Relaxed structures from a DFT study of Ta at the coincidence interface of Cu(111) with C-terminated 3C-SiC(-1-1-1)

They can include metastable forms and reference structures, such as a clean host or a free molecule. Learned potentials proposed many of the starting structures, and made any amorphous part.

A periodic cell (C36Cu90Si36Ta), relaxed in r2SCAN with the first 31 atoms held:
163
Lattice="8.8487 2.1895 0 -6.3205 6.5684 0 0 0 24.6943" pbc="T T T"
C 0.001 0.001 20.831
C 5.888 1.471 20.833
C -2.095 2.19 20.832
C 0.859 2.926 20.833
C 3.794 3.65 20.831
C -1.263 5.11 20.837
C 1.683 5.849 20.832
C 4.634 6.554 20.833
C -3.376 7.291 20.832
Si -0.4 1.711 21.481
Si 2.542 2.426 21.503
Si 5.48 3.178 21.503
Si -2.523 3.886 21.495
Si 0.427 4.63 21.495
Si 3.36 5.346 21.503
Si -4.638 6.063 21.481
Si -1.692 6.813 21.495
Si 1.25 7.556 21.481
Cu 0.001 0.001 23.526
Cu -1.202 2.199 23.702
Cu 1.297 2.203 23.661
Cu 3.759 2.185 23.695
Cu 6.296 2.212 23.661
Cu 2.542 4.413 23.695
Cu 5.08 4.353 23.695
Cu -3.814 6.512 23.702
Cu 3.789 6.536 23.661
Cu 1.228 6.618 23.702
Cu -2.509 4.327 23.794
Cu 0.038 4.422 23.794
Cu -1.317 6.581 23.794
Cu 0.022 1.449 1.046
Cu -5.068 5.824 1.048
Cu 1.267 8.044 1.045
Cu 2.542 1.445 1.084
Cu 5.063 1.479 1.107
Cu -1.242 3.645 1.111
Cu 1.287 3.635 1.104
Cu 3.798 3.646 1.102
Cu 6.332 3.662 1.088
Cu -2.535 5.828 1.112
Cu 0.001 5.85 1.119
Cu 2.517 5.833 1.085
Cu 5.041 5.824 1.101
Cu 1.276 0.716 3.125
Cu -2.513 2.919 3.145
Cu 0.021 2.904 3.144
Cu 2.549 2.904 3.149
Cu 7.603 2.916 3.125
Cu -3.794 5.094 3.139
Cu 0.017 7.307 3.149
Cu 2.532 7.296 3.127
Cu 5.075 2.927 3.155
Cu -1.257 5.108 3.153
Cu 1.274 5.1 3.155
Cu 3.792 5.102 3.154
Cu -2.513 7.295 3.153
Cu -1.241 2.18 5.202
Cu 1.287 2.173 5.194
Cu 3.821 2.18 5.202
Cu 6.346 2.192 5.207
Cu -2.516 4.373 5.202
Cu 0.006 4.372 5.195
Cu 2.543 4.362 5.202
Cu 5.084 4.384 5.194
Cu -3.776 6.545 5.187
Cu -6.302 6.557 5.197
Cu -1.243 6.565 5.207
Cu 1.28 6.559 5.209
Cu 3.798 6.557 5.205
Cu 2.558 1.425 7.24
Cu 1.266 3.638 7.249
Cu 3.84 3.647 7.245
Cu 0.03 1.445 7.258
Cu 5.089 1.454 7.271
Cu -1.256 3.64 7.265
Cu 6.355 3.648 7.265
Cu -5.04 5.817 7.257
Cu -2.499 5.826 7.265
Cu 0.016 5.828 7.27
Cu 2.543 5.809 7.27
Cu 5.075 5.841 7.265
Cu 1.291 8.015 7.262
Cu 1.275 0.673 9.335
Cu -2.557 2.931 9.341
Cu -0.052 2.867 9.335
Cu 7.616 2.89 9.329
Cu -3.751 5.147 9.333
Cu -1.235 5.067 9.347
Cu -2.416 7.263 9.346
Cu 0.052 7.275 9.335
Cu 2.547 7.27 9.331
Ta 2.569 2.897 9.392
Cu 5.145 2.923 9.353
Cu 1.245 5.095 9.353
Cu 3.814 5.16 9.352
Cu -1.415 2.134 11.376
Cu 6.335 2.052 11.388
Cu 1.129 2.19 11.442
Cu -0.033 4.307 11.442
Cu -2.511 4.425 11.435
Cu -1.169 6.487 11.436
Cu 1.367 6.48 11.382
Cu 3.921 6.627 11.389
Cu -3.737 6.7 11.377
Cu 2.531 8.731 11.356
Cu 5.024 4.336 11.456
Cu 2.546 4.399 11.536
Cu 3.851 2.163 11.567
C -1.258 5.112 13.233
C 0.001 0.011 13.337
C 2.959 0.751 13.298
C 0.826 2.932 13.314
C 3.788 3.653 13.263
C -4.198 4.397 13.289
C 6.724 4.384 13.286
C 1.701 5.829 13.292
C -0.423 8.019 13.289
Si -0.435 1.707 13.893
Si 2.513 2.442 13.899
Si 5.481 3.157 13.884
Si -2.523 3.896 13.892
Si 0.425 4.635 13.905
Si 3.386 5.37 13.891
Si -4.632 6.099 13.885
Si -1.688 6.813 13.898
Si 1.273 7.54 13.878
C -0.429 1.712 15.801
C 2.528 2.442 15.798
C 5.474 3.164 15.789
C -2.523 3.901 15.793
C 0.418 4.63 15.8
C 3.379 5.355 15.792
C -4.629 6.089 15.797
C -1.682 6.81 15.796
C 1.264 7.541 15.793
Si 1.26 1.221 16.415
Si 4.213 1.947 16.416
Si 7.163 2.677 16.414
Si -0.841 3.411 16.425
Si 2.108 4.145 16.418
Si 5.062 4.868 16.416
Si -2.95 5.6 16.423
Si 0.002 6.331 16.425
Si 2.953 7.062 16.412
C 1.264 1.22 18.312
C 4.211 1.947 18.312
C 7.162 2.678 18.311
C -0.838 3.411 18.317
C 2.109 4.144 18.313
C 5.062 4.865 18.311
C -2.949 5.594 18.316
C -0.002 6.331 18.318
C 2.951 7.058 18.31
Si 0 0.003 18.929
Si 5.896 1.466 18.939
Si -2.099 2.192 18.938
Si 0.849 2.924 18.938
Si 3.794 3.652 18.937
Si -1.264 5.112 18.946
Si 1.684 5.847 18.939
Si 4.635 6.566 18.938
Si -3.373 7.296 18.938

A periodic cell (C36Cu90Si36Ta), relaxed in r2SCAN with the first 31 atoms held:
163
Lattice="8.8487 2.1895 0 -6.3205 6.5684 0 0 0 24.6943" pbc="T T T"
C 0.001 0.001 20.831
C 5.888 1.471 20.833
C -2.095 2.19 20.832
C 0.859 2.926 20.833
C 3.794 3.65 20.831
C -1.263 5.11 20.837
C 1.683 5.849 20.832
C 4.634 6.554 20.833
C -3.376 7.291 20.832
Si -0.4 1.711 21.481
Si 2.542 2.426 21.503
Si 5.48 3.178 21.503
Si -2.523 3.886 21.495
Si 0.427 4.63 21.495
Si 3.36 5.346 21.503
Si -4.638 6.063 21.481
Si -1.692 6.813 21.495
Si 1.25 7.556 21.481
Cu 0.001 0.001 23.526
Cu -1.202 2.199 23.702
Cu 1.297 2.203 23.661
Cu 3.759 2.185 23.695
Cu 6.296 2.212 23.661
Cu 2.542 4.413 23.695
Cu 5.08 4.353 23.695
Cu -3.814 6.512 23.702
Cu 3.789 6.536 23.661
Cu 1.228 6.618 23.702
Cu -2.509 4.327 23.794
Cu 0.038 4.422 23.794
Cu -1.317 6.581 23.794
Cu 0.019 1.458 1.04
Cu -5.073 5.832 1.046
Cu 1.261 8.05 1.049
Cu 2.537 1.454 1.083
Cu 5.058 1.487 1.103
Cu 1.28 3.643 1.108
Cu -1.254 3.653 1.111
Cu 3.792 3.655 1.103
Cu 6.325 3.667 1.079
Cu -2.54 5.833 1.115
Cu 2.51 5.84 1.085
Cu 5.034 5.835 1.109
Cu -0.006 5.857 1.115
Cu 1.266 0.732 3.121
Cu -2.533 2.921 3.147
Cu 0.001 2.922 3.135
Cu 7.6 2.934 3.112
Cu -3.807 5.111 3.146
Cu -2.522 7.308 3.144
Cu 0.008 7.317 3.145
Cu 2.522 7.307 3.129
Cu 2.536 2.92 3.153
Cu 5.063 2.939 3.151
Cu -1.266 5.115 3.159
Cu 1.263 5.113 3.158
Cu 3.777 5.115 3.161
Cu 0.01 0.012 5.194
Cu -1.262 2.198 5.2
Cu 1.254 2.205 5.18
Cu 3.803 2.203 5.194
Cu 6.347 2.215 5.177
Cu -2.539 4.372 5.187
Cu -0.006 4.387 5.212
Cu 2.52 4.382 5.223
Cu 5.047 4.389 5.216
Cu -3.791 6.579 5.184
Cu -1.256 6.579 5.192
Cu 1.269 6.579 5.212
Cu 3.784 6.577 5.216
Cu 2.511 1.491 7.218
Cu 5.103 1.49 7.22
Cu -2.527 5.827 7.228
Cu -0.006 1.475 7.256
Cu -1.28 3.654 7.268
Cu 1.243 3.664 7.275
Cu 3.785 3.65 7.285
Cu 6.322 3.673 7.26
Cu -0.004 5.849 7.277
Cu 2.523 5.841 7.284
Cu 5.039 5.843 7.278
Cu -5.045 5.86 7.266
Cu 1.289 8.044 7.255
Cu 1.215 0.741 9.343
Cu -0.04 2.902 9.336
Cu 7.553 2.93 9.329
Cu 5.07 3.006 9.348
Cu -3.795 5.106 9.348
Ta -2.51 7.341 9.335
Cu 0.078 7.311 9.333
Cu 2.557 7.302 9.336
Cu -2.551 2.966 9.351
Cu 2.471 2.972 9.354
Cu -1.228 5.089 9.351
Cu 1.254 5.11 9.361
Cu 3.769 5.116 9.367
Cu 6.262 2.078 11.381
Cu -1.392 2.158 11.383
Cu 8.813 2.198 11.357
Cu 1.169 2.26 11.388
Cu -0.052 4.339 11.447
Cu -2.532 4.458 11.438
Cu 1.351 6.505 11.392
Cu 3.886 6.621 11.401
Cu -3.815 6.687 11.442
Cu 3.745 2.268 11.489
Cu 2.54 4.419 11.491
Cu 5.046 4.385 11.487
Cu -1.197 6.514 11.473
C 3.799 3.649 13.246
C -1.254 5.109 13.245
C 2.968 0.745 13.316
C 0.833 2.925 13.288
C -4.194 4.39 13.294
C 6.731 4.378 13.289
C 1.699 5.823 13.292
C -6.309 6.567 13.336
C -0.408 8.011 13.296
Si -0.423 1.7 13.88
Si 2.523 2.45 13.889
Si 5.482 3.149 13.881
Si -2.517 3.893 13.897
Si 0.427 4.625 13.901
Si 3.391 5.355 13.88
Si -4.631 6.084 13.903
Si -1.672 6.808 13.91
Si 1.279 7.536 13.887
C -0.422 1.707 15.794
C 2.532 2.439 15.792
C 5.48 3.16 15.789
C -2.519 3.896 15.797
C 0.424 4.624 15.799
C 3.382 5.351 15.788
C -4.622 6.087 15.805
C -1.678 6.809 15.804
C 1.272 7.536 15.798
Si 1.266 1.221 16.415
Si 4.216 1.948 16.417
Si 7.168 2.673 16.412
Si -0.837 3.406 16.423
Si 2.113 4.141 16.417
Si 5.065 4.864 16.414
Si -2.943 5.594 16.427
Si 0.009 6.326 16.426
Si 2.958 7.055 16.415
C 1.267 1.219 18.311
C 4.213 1.946 18.312
C 7.166 2.676 18.31
C -0.835 3.408 18.317
C 2.112 4.141 18.312
C 5.064 4.863 18.311
C -2.946 5.592 18.319
C 0.001 6.329 18.318
C 2.955 7.055 18.311
Si 0.004 0.001 18.929
Si 5.899 1.465 18.938
Si -2.097 2.19 18.938
Si 0.852 2.921 18.939
Si 3.796 3.651 18.938
Si -1.26 5.109 18.947
Si 1.687 5.845 18.939
Si 4.637 6.564 18.939
Si -3.371 7.294 18.938

A slab (C36Cu91Si36Ta, net moment 0.1 μB), relaxed in r2SCAN with the first 31 atoms held:
164
Lattice="8.8487 2.1895 0 -6.3205 6.5684 0 0 0 35.66" pbc="T T F"
C 0.001 0 13.914
C 5.888 1.47 13.917
C -2.095 2.189 13.915
C 0.859 2.925 13.917
C 3.794 3.649 13.915
C -1.263 5.109 13.92
C 1.683 5.848 13.915
C 4.634 6.553 13.917
C -3.376 7.29 13.915
Si -0.4 1.71 14.564
Si 2.542 2.425 14.586
Si 5.479 3.177 14.586
Si -2.523 3.885 14.578
Si 0.427 4.629 14.578
Si 3.36 5.345 14.586
Si -4.638 6.062 14.564
Si -1.692 6.812 14.578
Si 1.25 7.555 14.564
Cu 0.001 0 16.609
Cu 1.297 2.202 16.744
Cu 6.296 2.211 16.744
Cu 3.789 6.535 16.744
Cu -1.202 2.198 16.786
Cu 3.759 2.184 16.779
Cu 2.542 4.412 16.779
Cu 5.08 4.352 16.779
Cu -3.814 6.511 16.786
Cu 1.227 6.617 16.786
Cu -2.509 4.326 16.877
Cu 0.038 4.421 16.877
Cu -1.317 6.58 16.877
Ta -2.977 5.604 5.217
C -4.164 4.408 6.31
C -1.318 5.124 6.29
C -6.305 6.564 6.329
C -3.345 7.248 6.31
C -2.093 2.181 6.531
C 0.837 2.909 6.476
C 3.805 3.646 6.474
C 1.687 5.851 6.476
C -0.405 8.028 6.531
Si -0.397 1.632 6.903
Si 2.534 2.412 6.891
Si 0.404 4.628 6.885
Si 3.388 5.367 6.891
Si 1.323 7.588 6.903
Si 5.484 3.161 6.959
Si -4.755 6.117 7.027
Si -2.508 3.842 7.069
Si -1.642 6.844 7.07
C 2.533 2.418 8.833
C 0.408 4.628 8.829
C 3.385 5.363 8.833
C -0.421 1.707 8.867
C 5.477 3.162 8.889
C -2.526 3.902 8.918
C -4.622 6.078 8.893
C -1.691 6.802 8.918
C 1.262 7.539 8.867
Si 2.108 4.137 9.448
Si 1.26 1.224 9.496
Si 4.207 1.954 9.51
Si 7.173 2.674 9.495
Si -0.825 3.399 9.504
Si 5.049 4.861 9.51
Si -2.956 5.596 9.543
Si 0.017 6.325 9.504
Si 2.942 7.052 9.496
C 1.267 1.218 11.388
C 4.208 1.946 11.395
C 7.165 2.676 11.39
C -0.834 3.409 11.393
C 2.109 4.139 11.36
C 5.057 4.864 11.395
C -2.95 5.591 11.413
C 0 6.325 11.393
C 2.951 7.053 11.388
Si 0.001 0 12.016
Si 5.899 1.464 12.024
Si -2.098 2.19 12.024
Si 0.853 2.923 12.021
Si 3.789 3.651 12.023
Si -1.259 5.108 12.036
Si 1.685 5.839 12.02
Si 4.631 6.562 12.031
Si -3.374 7.296 12.031
Cu 0.018 1.449 18.833
Cu -5.07 5.824 18.833
Cu 1.263 8.044 18.833
Cu 2.539 1.443 18.871
Cu 5.06 1.477 18.89
Cu -1.25 3.643 18.9
Cu 1.283 3.633 18.89
Cu 3.793 3.646 18.888
Cu 6.327 3.66 18.87
Cu -2.536 5.824 18.9
Cu -0.003 5.848 18.901
Cu 2.514 5.834 18.871
Cu 5.038 5.826 18.889
Cu 1.262 0.717 20.917
Cu -2.532 2.915 20.945
Cu 0.008 2.903 20.938
Cu 2.535 2.903 20.945
Cu 5.059 2.922 20.946
Cu 7.588 2.916 20.918
Cu -3.806 5.099 20.937
Cu 1.263 5.098 20.946
Cu 3.78 5.099 20.945
Cu -2.526 7.291 20.945
Cu 0.002 7.302 20.94
Cu 2.521 7.295 20.918
Cu -1.265 5.101 20.953
Cu -1.268 2.176 22.997
Cu 1.261 2.171 22.998
Cu 3.793 2.176 23.006
Cu 6.32 2.182 22.999
Cu -2.538 4.369 23.002
Cu -0.005 4.363 23.002
Cu 2.52 4.361 23.006
Cu 5.049 4.37 23.005
Cu -3.8 6.555 22.997
Cu -1.266 6.558 23.002
Cu 1.26 6.557 22.997
Cu 3.78 6.556 22.998
Cu 2.523 8.745 22.993
Cu -0.008 1.445 25.064
Cu 2.521 1.445 25.066
Cu 5.052 1.446 25.066
Cu -1.274 3.634 25.065
Cu 1.253 3.632 25.066
Cu 3.784 3.635 25.067
Cu 6.312 3.636 25.064
Cu -5.065 5.825 25.063
Cu -2.536 5.826 25.066
Cu -0.008 5.824 25.065
Cu 2.518 5.823 25.064
Cu 5.046 5.827 25.065
Cu 1.257 8.014 25.064
Cu 1.253 0.708 27.121
Cu -2.542 2.899 27.122
Cu -0.014 2.896 27.122
Cu 2.515 2.898 27.122
Cu 5.045 2.898 27.122
Cu 7.572 2.898 27.12
Cu -3.803 5.089 27.122
Cu -1.275 5.087 27.123
Cu 1.252 5.086 27.123
Cu 3.78 5.089 27.122
Cu -2.537 7.278 27.123
Cu -0.01 7.276 27.123
Cu 2.516 7.277 27.121
Cu -1.278 2.166 29.164
Cu 1.251 2.167 29.164
Cu 3.78 2.166 29.164
Cu 6.308 2.165 29.163
Cu -2.54 4.356 29.165
Cu -0.012 4.355 29.166
Cu 2.516 4.356 29.164
Cu 5.043 4.355 29.164
Cu -3.803 6.546 29.164
Cu -1.275 6.544 29.165
Cu 1.253 6.544 29.165
Cu 3.781 6.546 29.164
Cu 2.516 8.735 29.163

A slab (C36Cu90Si36Ta, net moment 8.8 μB), relaxed in r2SCAN with the first 31 atoms held:
163
Lattice="8.8487 2.1895 0 -6.3205 6.5684 0 0 0 35.66" pbc="T T F"
C 0.001 0 13.914
C 5.888 1.47 13.917
C -2.095 2.189 13.915
C 0.859 2.925 13.917
C 3.794 3.649 13.915
C -1.263 5.109 13.92
C 1.683 5.848 13.915
C 4.634 6.553 13.917
C -3.376 7.29 13.915
Si -0.4 1.71 14.564
Si 2.542 2.425 14.586
Si 5.479 3.177 14.586
Si -2.523 3.885 14.578
Si 0.427 4.629 14.578
Si 3.36 5.345 14.586
Si -4.638 6.062 14.564
Si -1.692 6.812 14.578
Si 1.25 7.555 14.564
Cu 0.001 0 16.609
Cu 1.297 2.202 16.744
Cu 6.296 2.211 16.744
Cu 3.789 6.535 16.744
Cu -1.202 2.198 16.786
Cu 3.759 2.184 16.779
Cu 2.542 4.412 16.779
Cu 5.08 4.352 16.779
Cu -3.814 6.511 16.786
Cu 1.227 6.617 16.786
Cu -2.509 4.326 16.877
Cu 0.038 4.421 16.877
Cu -1.317 6.58 16.877
C 2.951 0.73 6.5
C -2.106 2.189 6.5
C 0.844 2.919 6.5
C 3.794 3.649 6.499
C -4.212 4.378 6.5
C -1.263 5.108 6.501
C 1.687 5.838 6.5
C -6.319 6.568 6.499
C -0.42 8.027 6.5
Si -0.42 1.703 6.935
Si 2.53 2.433 6.936
Si 5.479 3.162 6.936
Si -2.526 3.891 6.936
Si 0.423 4.622 6.937
Si 3.373 5.351 6.936
Si -4.633 6.081 6.935
Si -1.685 6.811 6.937
Si 1.266 7.541 6.935
C -0.42 1.703 8.88
C 2.529 2.433 8.88
C 5.479 3.161 8.88
C -2.526 3.891 8.881
C 0.423 4.623 8.881
C 3.374 5.352 8.88
C -4.633 6.081 8.88
C -1.685 6.811 8.881
C 1.265 7.541 8.88
Si 1.265 1.216 9.494
Si 4.213 1.945 9.496
Si 7.165 2.676 9.495
Si -0.84 3.406 9.497
Si 2.109 4.137 9.496
Si 5.059 4.864 9.496
Si -2.948 5.593 9.497
Si 0 6.326 9.497
Si 2.951 7.055 9.495
C 1.266 1.216 11.39
C 4.211 1.945 11.392
C 7.165 2.676 11.39
C -0.837 3.407 11.393
C 2.109 4.139 11.392
C 5.06 4.863 11.392
C -2.949 5.591 11.393
C -0.001 6.329 11.393
C 2.951 7.055 11.39
Si 0.002 0 12.015
Si 5.897 1.464 12.023
Si -2.1 2.19 12.022
Si 0.85 2.92 12.023
Si 3.794 3.649 12.023
Si -1.262 5.109 12.028
Si 1.684 5.843 12.022
Si 4.634 6.563 12.023
Si -3.372 7.293 12.023
Cu 0.016 1.449 18.832
Cu -5.074 5.826 18.828
Cu 1.261 8.044 18.836
Cu 2.538 1.444 18.871
Cu 5.058 1.479 18.889
Cu -1.252 3.643 18.9
Cu 1.282 3.633 18.89
Cu 3.792 3.646 18.891
Cu 6.325 3.661 18.87
Cu -2.536 5.825 18.902
Cu -0.005 5.848 18.9
Cu 2.512 5.832 18.867
Cu 5.04 5.828 18.886
Cu 1.26 0.718 20.916
Cu -2.534 2.915 20.944
Cu 0.005 2.903 20.936
Cu 2.533 2.904 20.946
Cu 5.057 2.921 20.948
Cu 7.586 2.916 20.919
Cu -3.813 5.104 20.931
Cu 1.26 5.098 20.945
Cu 3.784 5.103 20.939
Cu -2.526 7.292 20.948
Cu 0 7.304 20.942
Cu 2.517 7.289 20.912
Cu -1.267 5.102 20.954
Cu -1.27 2.179 22.996
Cu 1.258 2.171 22.998
Cu 3.79 2.178 23.012
Cu 6.318 2.184 23.004
Cu -2.549 4.376 22.991
Cu -0.008 4.363 23.002
Cu 2.526 4.366 22.994
Cu 5.051 4.372 23.007
Cu -3.804 6.56 22.997
Cu -1.269 6.558 23.008
Cu 1.255 6.554 22.998
Cu 3.777 6.558 22.997
Cu 2.519 8.737 22.98
Cu -0.013 1.433 25.061
Cu 5.05 1.448 25.072
Cu 2.515 1.451 25.075
Cu -1.288 3.644 25.064
Cu 1.264 3.638 25.064
Cu 3.793 3.64 25.067
Cu 6.315 3.64 25.073
Cu -5.068 5.824 25.057
Cu -2.546 5.837 25.065
Cu -0.01 5.819 25.075
Cu 2.518 5.827 25.06
Cu 5.041 5.832 25.061
Cu 1.251 8.006 25.064
Cu 1.299 0.685 27.143
Cu -2.594 2.879 27.146
Cu 2.565 2.917 27.15
Cu 5.058 2.897 27.133
Cu 7.555 2.855 27.146
Cu -3.798 5.078 27.121
Cu 1.254 5.148 27.148
Cu 3.76 5.1 27.122
Cu -2.541 7.301 27.133
Cu -0.025 7.273 27.134
Cu 2.528 7.298 27.12
Cu -1.312 5.131 27.15
Ta -0.015 2.902 27.279
Cu 3.795 2.167 29.196
Cu 6.292 2.163 29.195
Cu -2.538 4.359 29.182
Cu 2.509 4.363 29.183
Cu 5.016 4.356 29.183
Cu -3.786 6.537 29.181
Cu -1.278 6.57 29.197
Cu 1.258 6.58 29.183
Cu 3.78 6.555 29.165
Cu 2.517 8.75 29.178
Cu -0.011 4.399 29.348
Cu -1.31 2.159 29.35
Cu 1.279 2.156 29.35

A slab (C36Cu90Si36Ta, net moment 5.7 μB), relaxed in r2SCAN with the first 31 atoms held:
163
Lattice="8.8487 2.1895 0 -6.3205 6.5684 0 0 0 35.66" pbc="T T F"
C 0.001 0 13.914
C 5.888 1.47 13.917
C -2.095 2.189 13.915
C 0.859 2.925 13.917
C 3.794 3.649 13.915
C -1.263 5.109 13.92
C 1.683 5.848 13.915
C 4.634 6.553 13.917
C -3.376 7.29 13.915
Si -0.4 1.71 14.564
Si 2.542 2.425 14.586
Si 5.479 3.177 14.586
Si -2.523 3.885 14.578
Si 0.427 4.629 14.578
Si 3.36 5.345 14.586
Si -4.638 6.062 14.564
Si -1.692 6.812 14.578
Si 1.25 7.555 14.564
Cu 0.001 0 16.609
Cu 1.297 2.202 16.744
Cu 6.296 2.211 16.744
Cu 3.789 6.535 16.744
Cu -1.202 2.198 16.786
Cu 3.759 2.184 16.779
Cu 2.542 4.412 16.779
Cu 5.08 4.352 16.779
Cu -3.814 6.511 16.786
Cu 1.227 6.617 16.786
Cu -2.509 4.326 16.877
Cu 0.038 4.421 16.877
Cu -1.317 6.58 16.877
Ta 4.184 1.956 5.214
C 2.998 0.76 6.311
C 5.844 1.476 6.291
C 0.86 2.916 6.331
C 3.818 3.599 6.311
C 0 0.013 6.476
C -2.091 2.189 6.531
C -4.198 4.376 6.468
C -1.25 5.102 6.531
C 1.679 5.829 6.476
Si -0.363 1.751 6.903
Si 0.446 4.552 6.904
Si 3.38 5.331 6.888
Si -4.616 6.097 6.889
Si 1.243 7.548 6.884
Si 2.409 2.469 7.03
Si -2.522 3.891 6.955
Si 5.521 3.195 7.069
Si -1.667 6.762 7.069
C 3.377 5.338 8.832
C -4.623 6.092 8.832
C 1.25 7.546 8.829
C -0.423 1.701 8.869
C 2.541 2.43 8.896
C 5.473 3.153 8.918
C -2.527 3.892 8.892
C 0.422 4.627 8.87
C -1.685 6.821 8.918
Si 2.95 7.055 9.447
Si 1.257 1.213 9.496
Si 4.207 1.948 9.543
Si 7.181 2.675 9.502
Si -0.831 3.404 9.498
Si 2.103 4.145 9.498
Si 5.052 4.873 9.51
Si -2.959 5.591 9.511
Si 0.015 6.319 9.504
C 1.266 1.213 11.388
C 4.211 1.946 11.413
C 7.166 2.672 11.391
C -0.836 3.407 11.393
C 2.111 4.142 11.39
C 5.057 4.864 11.395
C -2.953 5.592 11.396
C 0.002 6.331 11.393
C 2.95 7.055 11.359
Si 5.9 1.463 12.031
Si -2.098 2.19 12.024
Si 0.85 2.92 12.023
Si 3.792 3.652 12.032
Si -1.261 5.108 12.029
Si 1.687 5.846 12.021
Si -6.318 6.565 12.014
Si 4.629 6.565 12.023
Si -3.375 7.292 12.031
Cu 0.018 1.45 18.833
Cu -5.069 5.824 18.832
Cu 1.264 8.044 18.833
Cu 2.539 1.443 18.87
Cu 5.061 1.478 18.889
Cu -1.25 3.643 18.9
Cu 1.282 3.633 18.89
Cu 3.793 3.646 18.887
Cu 6.327 3.662 18.872
Cu -2.535 5.825 18.901
Cu -0.003 5.848 18.901
Cu 2.514 5.834 18.871
Cu 5.038 5.828 18.889
Cu 1.262 0.716 20.916
Cu -2.533 2.915 20.946
Cu 0.007 2.902 20.939
Cu 2.535 2.901 20.945
Cu 5.058 2.922 20.946
Cu 7.587 2.916 20.918
Cu -3.805 5.1 20.938
Cu 1.263 5.096 20.946
Cu 3.78 5.099 20.944
Cu -2.525 7.292 20.945
Cu 0.003 7.302 20.939
Cu 2.521 7.295 20.918
Cu -1.264 5.101 20.955
Cu -1.269 2.177 22.998
Cu 1.263 2.17 23
Cu 3.793 2.177 23.012
Cu 6.317 2.183 22.999
Cu -2.537 4.371 23.003
Cu -0.004 4.362 23.003
Cu 2.521 4.36 23.005
Cu 5.047 4.372 23.006
Cu -3.798 6.559 22.997
Cu -1.264 6.561 23.003
Cu 1.26 6.556 22.994
Cu 3.781 6.558 22.994
Cu 2.522 8.746 22.99
Cu -0.01 1.442 25.061
Cu 2.524 1.446 25.076
Cu 5.05 1.446 25.076
Cu -1.273 3.634 25.063
Cu 1.26 3.627 25.064
Cu 3.784 3.632 25.076
Cu 6.305 3.634 25.062
Cu -5.065 5.828 25.057
Cu -2.535 5.834 25.064
Cu -0.004 5.823 25.063
Cu 2.521 5.821 25.057
Cu 5.046 5.829 25.063
Cu 1.255 8.013 25.056
Cu 1.26 0.713 27.119
Cu -2.539 2.895 27.112
Cu -0.011 2.9 27.112
Cu 7.569 2.899 27.106
Cu -3.799 5.092 27.108
Cu -1.278 5.088 27.113
Cu 1.255 5.081 27.109
Cu 3.783 5.081 27.119
Cu -0.016 7.279 27.121
Cu 2.518 7.277 27.106
Cu 2.536 2.886 27.158
Cu 5.026 2.887 27.155
Cu -2.536 7.301 27.159
Cu 1.228 2.166 29.132
Cu 6.334 2.164 29.129
Cu 2.506 4.379 29.132
Cu 5.056 4.377 29.132
Cu -3.816 6.527 29.131
Cu -1.26 6.523 29.134
Cu -1.285 2.166 29.159
Cu -0.007 4.348 29.162
Cu -2.535 4.364 29.161
Cu 3.779 6.541 29.157
Cu 1.252 6.55 29.159
Cu 2.523 8.735 29.157
